borosilicate glass (4 B : 15 Si) with a single Ga interstitial (charge +3, Fermi level at the gap centre, ⟨lowest-energy site⟩ averaged over the simulation cells) was studied in DFT-r2SCAN (remark: not checked against measurements; the glass is a bond-switching model), where its E_sol vs. bulk Ga equals 7.63 eV and its solution energy (atomic Ga reference) equals 4.80 eV. an excess Na atom in non-crystalline La2O3 (charge +1, Fermi level at the gap centre, ⟨lowest-energy site⟩ averaged over the simulation cells) was studied in DFT-r2SCAN (remark: not checked against measurements; a learned potential made the glass; the glass settled further in some cells), where its E_sol vs. bulk Na equals -1.30 eV and its solution energy (atomic Na reference) equals -2.37 eV. Within r2SCAN on r2SCAN+rVV10 geometries, one NH3 molecule in porous methylated silica glass (SiCOH) containing two CH3 groups per three Si (modeled by Si27C18O45H54) (most stable site in a single supercell, center 2.67 Å from the nearest unperturbed host atom, shortest guest–host distance d(H–H) = 2.64 Å) (remark: not checked against measurements; the glass is a bond-switching model) is found to have a solution energy (relative to the free gas, negative if bound) of -0.21 eV. Within PBEsol on r2SCAN geometries, an excess In atom in non-crystalline Ta4N5 (largest-void insertion with ionic relaxation, mean of the per-site values) (remark: not checked against measurements; a learned potential made the glass; the glass settled further at some sites) is found to have an E_sol vs. bulk In of 1.45 eV. Within r2SCAN on r2SCAN+rVV10 geometries, one NH3 molecule in a-SiO2 with OH:Si = 1:6 (Si36O75H6 cell) (lowest-energy interstitial site of one cell, centre 2.26 Å from the nearest pristine host atom, shortest contact with the host N···H 1.55 Å) (remark: not checked against measurements; the glass is a bond-switching model) is found to have a solution energy (relative to the free gas, negative if bound) of -0.69 eV. An Ag_Si center in CoSi2 in Fm-3m was studied in PBEsol on r2SCAN geometries (remark: not checked against measurements), where its Ag impurity formation energy, referenced to bulk Ag and bulk Si equals 2.70 eV. Within DFT-r2SCAN, B trapped at a vacancy of Al in RuAl in Pm-3m (B next to 8 Ru and 6 Al, including the vacancy's formation, B taken from α-rhombohedral B, removed Al referred to the pure element) (remark: not checked against measurements) is found to have a solution energy E_sol excluding zero-point energy of 2.23 eV. A Ru_Nb center in Nb4N3 in I4/mmm (lowest-energy inequivalent site, rich limits bounded by the elemental phases or spontaneous vacancy formation, competing compounds not considered) was studied in optB86b-vdW on r2SCAN geometries (remark: not checked against measurements), where its dissolution energy of Ru from bulk Ru (Nb-rich) equals 2.29 eV and its dissolution energy of Ru from bulk Ru (N-rich) equals 0.28 eV. an excess Ca atom in non-crystalline SiO2 (q = 0, average of the lowest-energy sites of the cells) was studied in HSE06 on r2SCAN geometries (remark: not checked against measurements; a learned potential made the glass), where its solution energy (atomic Ca reference) equals -2.11 eV. Within r2SCAN+rVV10, one N2 molecule in amorphous HfSiO4 (at one cell's lowest site, centred 2.59 Å from the nearest atom of the undisturbed glass, closest contact N to O 2.65 Å) (remark: not checked against measurements; a learned potential made the glass) is found to have a solution energy (relative to the free gas, negative if bound) of -0.03 eV and a zero-point energy correction to the solution energy of 0.05 eV. Within PBEsol on r2SCAN geometries, an interstitial Co in fluorinated silica glass (SiOF) containing 7% F (charge +2, Fermi level at the gap centre, ⟨lowest-energy site⟩ averaged over the simulation cells) (remark: not checked against measurements; the glass is a bond-switching model) is found to have an E_sol vs. bulk Co of 5.25 eV and a solution energy (atomic Co reference) of -0.57 eV. an added Ni atom in organosilicate glass (SiCOH), methyl-to-silicon ratio 2:3 (charge +1, Fermi level at the gap centre, ⟨lowest-energy site⟩ averaged over the simulation cells) was studied in r2SCAN+rVV10 on r2SCAN geometries (remark: not checked against measurements; the glass is a bond-switching model), where its E_sol vs. bulk Ni equals 2.54 eV and its solution energy (atomic Ni reference) equals -2.31 eV. A Na_Si center in MoSi2 in I4/mmm was studied in PBEsol on r2SCAN geometries (remark: not checked against measurements; may not be converged with the cell's size), where its Na impurity formation energy, referenced to bulk Na and bulk Si equals 3.63 eV. Within RPBE on r2SCAN geometries, a Ru_N center in MoN in Pnma (chemical potentials bounded by the elemental phases or spontaneous vacancy formation, competing compounds not considered) (remark: not checked against measurements; the perfect host can distort, which makes this less sure) is found to have a dissolution energy of Ru from bulk Ru (Mo-rich) of 5.59 eV and a dissolution energy of Ru from bulk Ru (N-rich) of 6.03 eV. an excess Na atom in non-crystalline Y2O3 (charge +1, Fermi level at the gap centre, ⟨lowest-energy site⟩ averaged over the simulation cells) was studied in DD-PBE0 on r2SCAN geometries (remark: not checked against measurements; a learned potential made the glass; the glass settled further in some cells), where its solution energy (atomic Na reference) equals -2.61 eV. One NH3 molecule in Si30C10O55H30 supercell representing OSG (SiCOH) with 1 terminal methyl per 3 Si (lowest-energy interstitial site of one cell, centre 2.8 Å from the nearest pristine host atom, shortest contact with the host H···O 2.44 Å) was studied in rev-vdW-DF2 on r2SCAN+rVV10 geometries (remark: not checked against measurements; the glass is a bond-switching model), where its solution energy (relative to the free gas, negative if bound) equals -0.41 eV. A Na_Ta center in TaSi2 in P6_222 was studied in optB86b-vdW on r2SCAN geometries (remark: not checked against measurements), where its Na impurity formation energy, referenced to bulk Na and bulk Ta equals 3.58 eV. Co on B's site in TiB2 in P6/mmm (rich limits set by the pure elements or spontaneous vacancies, ignoring other compounds) was studied in DFT-r2SCAN (remark: not checked against measurements; may not be converged with the cell's size), where its dissolution energy of Co from bulk Co (Ti-rich) equals 2.21 eV and its dissolution energy of Co from bulk Co (B-rich) equals 3.89 eV. A Mn_Mo center in Mo2N in I4_1/amd (chemical potentials bounded by the elemental phases or spontaneous vacancy formation, competing compounds not considered) was studied in PBEsol on r2SCAN geometries (remark: not checked against measurements; the host's order may not be its lowest; the perfect host can distort, which makes this less sure; may not be converged with the cell's size), where its dissolution energy of Mn from bulk Mn (Mo-rich) equals -0.23 eV and its dissolution energy of Mn from bulk Mn (N-rich) equals -0.53 eV. an excess Ge atom in non-crystalline TiN (largest-void insertion with ionic relaxation, mean of the per-site values) was studied in RPBE on r2SCAN geometries (remark: not checked against measurements; a learned potential made the glass; the glass settled further at some sites), where its E_sol vs. bulk Ge equals 1.44 eV. A Zn_Ti center in Al3Ti in I4/mmm was studied in PBEsol on r2SCAN geometries (remark: not checked against measurements), where its Zn impurity formation energy, referenced to bulk Zn and bulk Ti equals 2.33 eV. One Kr atom in glassy Al2O3 (lowest-energy interstitial site of one cell, centre 2.33 Å from the nearest pristine host atom, shortest contact with the host Kr···Al 2.75 Å) was studied in rev-vdW-DF2 on r2SCAN+rVV10 geometries (remark: not checked against measurements; a learned potential made the glass), where its solution energy (relative to the free gas, negative if bound) equals 1.44 eV. Within PBE0-D3(BJ) on r2SCAN+rVV10 geometries, one triplet O2 molecule in BPSG (Si28B6P4O75 model, Si:B:P = 14:3:2) (most stable site in a single supercell, center 3.11 Å from the nearest unperturbed host atom, shortest guest–host distance d(O–O) = 3.05 Å) (remark: not checked against measurements; the glass is a bond-switching model; the search can miss sites where the gas takes an electron or reacts) is found to have a solution energy (relative to the free gas, negative if bound) of -0.22 eV. A F_i center in NiSi in Pnma (preferred site, F chemical potential from F2(g)) was studied in RPBE on rescaled r2SCAN geometries (remark: not checked against measurements), where its solution energy E_sol excluding zero-point energy equals 0.85 eV and its energy of solution corrected for zero-point vibrations using r2SCAN frequencies equals 0.88 eV. Within rev-vdW-DF2 on r2SCAN+rVV10 geometries, one H2 molecule in amorphous Ga2O3 (at one cell's lowest site, centred 2.35 Å from the nearest atom of the undisturbed glass, closest contact H to Ga 2.37 Å) (remark: not checked against measurements; a learned potential made the glass; bonds of the glass change; for the intact gas, which may also react with the glass) is found to have a solution energy (relative to the free gas, negative if bound) of 0.27 eV. One NH3 molecule in densified SiO2 glass (lowest-energy interstitial site of one cell, centre 1.84 Å from the nearest pristine host atom, shortest contact with the host H···O 1.84 Å) was studied in rev-vdW-DF2 on r2SCAN+rVV10 geometries (remark: not checked against measurements; the glass is a bond-switching model), where its solution energy (relative to the free gas, negative if bound) equals -0.44 eV. A Ru_Mo center in Mo2C in Pbcn was studied in PBEsol on r2SCAN geometries (remark: not checked against measurements), where its Ru impurity formation energy, referenced to bulk Ru and bulk Mo equals 0.89 eV. Within DFT-r2SCAN, an extra Cu atom in amorphous TeO2 (charge -1, Fermi level at mid-gap, mean over cells' lowest sites) (remark: not checked against measurements; a learned potential made the glass) is found to have an E_sol vs. bulk Cu of 0.96 eV and a solution energy (atomic Cu reference) of -2.93 eV. Within PBEsol on r2SCAN geometries, Co on W's site in WSi2 in I4/mmm (rich limits set by the pure elements or spontaneous vacancies, ignoring other compounds) (remark: not checked against measurements; may not be converged with the cell's size; the lone guest isn't fully relaxed) is found to have a dissolution energy of Co from bulk Co (W-rich) of 1.53 eV and a dissolution energy of Co from bulk Co (Si-rich) of 0.19 eV. Within RPBE on r2SCAN geometries, a Zn_i center in TaC in Fm-3m (remark: not checked against measurements) is found to have an impurity formation energy of Zn with μ_Zn = E_bulk(Zn) of 8.20 eV. Within r2SCAN on r2SCAN+rVV10 geometries, one triplet O2 molecule in a-SiCN:H with 21 at.% H (modeled as Si46N32C26H28) (lowest-energy interstitial site of one cell, centre 2.15 Å from the nearest pristine host atom, shortest contact with the host O···H 2.10 Å) (remark: not checked against measurements; the glass is a bond-switching model; the search can miss sites where the gas takes an electron or reacts; for the intact gas, which may also react with the glass) is found to have a solution energy (relative to the free gas, negative if bound) of 0.21 eV. One Cl2 molecule in hydrogenated amorphous carbon (a-C:H) with 36% H (modelled as C96H54) (at one cell's lowest site, centred 2.29 Å from the nearest atom of the undisturbed glass, closest contact Cl to H 2.06 Å) was studied in r2SCAN on r2SCAN+rVV10 geometries (remark: not checked against measurements; the glass is a bond-switching model; for the intact gas, which may also react with the glass), where its solution energy (relative to the free gas, negative if bound) equals 1.18 eV.